Simulation summary

Formula; Symmetry; Case; Theory; Remark; Maximum zone-center phonon frequency (no LO-TO splitting) [1/cm]
tetragonal Sn₂CGe; P4̄m2, no. 115; -; r2SCAN; without LO-TO splitting; 479
monoclinic Pb₆C₅; C2/m, no. 12; -; MACE-MPA-0 (machine-learned potential); without LO-TO splitting; 355
hexagonal KZnP; P6₃/mmc, no. 194; -; revPBE; without LO-TO splitting; 295
Al2PSb; P-4m2; on the lattice of Al2AsSb; MACE-MPA-0 (machine-learned potential); without LO-TO splitting; 333
tetragonal InAlSb₂; I4̄2d, no. 122; +1% (001) biaxial strain; PET-MAD-S 1.6+D3(BJ) (machine-learned potential); without LO-TO splitting; 310
tetragonal LaGe₂TaO₈; I4̄m2, no. 119; in the unit cell of LaSi₂TaO₈; PBE; without LO-TO splitting; 914
B2 CoAl; Pm3̄m, no. 221; -; PBEsol; without LO-TO splitting; 341
Cu3Au-type TiPt₃; -; -1.2% (001) biaxial strain; PBEsol; without LO-TO splitting; 188